compound; space group; functional; remark; result
Ba2YAg5S6; C2/m; DD-r2SCANH; -; theoretical smallest direct gap 2.600 eV
La2AlSi2; Immm; OFR2; -; formation energy -0.69 eV/atom
SnAs₂Se₄; #166; r2SCAN+rVV10; -; volume 24.0 Å³/atom
BaEu₄Mg; #123; PET-OMat-S (machine-learned potential); -; "shear modulus (Hill average) 8.15 GPa; Young's modulus (Hill average) 19.74 GPa; elastic constant C11 22.58 GPa; elastic constant C12 3.04 GPa; elastic constant C13 9.20 GPa; elastic constant C33 14.45 GPa"
SrMnIrAs₂; #22; DFT-LDA; -; magnetic moment 0.00 μB/atom
Hf₄SnPbAs₆; #121; PET-OMat-S (machine-learned potential); -; volume 20.8 Å³/atom
CuAlSO; P2/m; DFT (PBEsol); doubtful; "mean electronic relative permittivity 7.396; long-wavelength refractive index (mean over directions) 2.720"
MgZnHg₂S₄; #8; HSE06 hybrid DFT; -; "theoretical smallest direct gap 1.569 eV; hole mass (harmonic mean over directions) 0.357 m_e"